Computed values

According to HSE06, the complex formed by an yttrium atom occupying an aluminum lattice site and a boron atom occupying an aluminum lattice site in wurtzite AlN (charge +1, spin 1/2, about Cs symmetry, nucleus: N with 3 Al at 1.91 to 1.94 Å and 1 Y at 2.96 Å, with the most spin) has an isotropic ¹⁴N hfcc of 25.3 MHz, a dipolar hyperfine coupling T of ¹⁴N (A∥ = A_iso + 2T) of 36.8 MHz, a ¹⁴N nuclear quadrupole coupling constant of 5.58 MHz, a quadrupole asymmetry parameter of 0.08, a net spin within the atom's Voronoi cell of 0.816 electrons and a s-orbital spin population in the atom's PAW sphere of 0.019 electrons.

According to DD-PBE0 on HSE06 geometries, the complex formed by a magnesium atom occupying a gallium lattice site and an indium atom occupying a gallium lattice site in wurtzite GaN (charge 0, spin 1/2, about C1 symmetry, nucleus: N with 2 Ga at 1.89 Å, 1 Mg at 2.03 Å and 1 In at 2.07 Å, 3.24 Å from the atom with the most spin) (remark: may not be the lowest state of this charge; the cell is far too small for this state; sensitive to the k-mesh) has an isotropic ¹⁴N hfcc of 0.81 MHz, a dipolar hyperfine coupling T of ¹⁴N (A∥ = A_iso + 2T) of 2.02 MHz, a ¹⁴N nuclear quadrupole coupling constant of -1.88 MHz and a net spin within the atom's Voronoi cell of 0.038 electrons.

According to PBEsol on HSE06 geometries, the complex formed by a magnesium atom occupying a boron lattice site and boron on the nitrogen site in h-BN (space group P63/mmc, No. 194) (at the measured lattice, charge +2, spin 1/2, about Cs symmetry, nucleus: N with 4 B at 1.53 to 1.62 Å, 1.62 Å from the atom with the most spin) has an isotropic ¹⁴N hfcc of 7.93 MHz, a dipolar hyperfine coupling T of ¹⁴N (A∥ = A_iso + 2T) of 1.51 MHz, a ¹⁴N nuclear quadrupole coupling constant of 1.02 MHz and a net spin within the atom's Voronoi cell of 0.027 electrons.